Calculated properties

HSE gives GeSnO2 in P4mm a calculated band gap of 1.4 eV.